Calculated properties

- trigonal BeCdSSe(11-20) slab in P3m1, No. 156, 17.1 Å thick film: PBEsol+D3(BJ) (remark: doubtful: it includes the strain energy of another functional's geometry) surface energy per unit area 0.4 J/m²
- tetragonal BaMg8Al4 in I4/mmm, No. 139, neutral barium interstitial, cell size N_atoms = 52: r2SCAN electronic DOS in a window of about ±0.4 eV centered on the Fermi energy 0.393 states/eV per atom
- layered LiNbO2, gold-on-lithium substitution, substitution level 1/8: PBEsol substitutional energy 6.9 eV
- trigonal Ta3Nb4C2N5 in P3m1, No. 156: PBEsol electronic DOS in a window of about ±0.4 eV centered on the Fermi energy 0.366 states/eV per atom